Computed values

Within r²SCAN+rVV10 with HSE06 band edges, the Ca$_{2}$N/monolayer PtSe$_{2}$ contact (remark: the sheet didn't stay whole; this method failed a lab check: a barrier's change between two contacts, against spectra) is found to have an electron injection barrier of 0.830 eV and a hole injection barrier of 0.911 eV.
Within r²SCAN, B2 CoAl is found to have a ρ$_{calc}$ of 6.27 g/cm^3, an E$_{compound}$ − E$_{competing}$ phases of -98 meV/atom, a cohesive energy per atom of 4.70 eV atom⁻¹ and a D(E$_{F}$) of 0.18 per eV per atom. Experiment gives it a density of 6.14 g/cm³ (B2, from lattice parameters).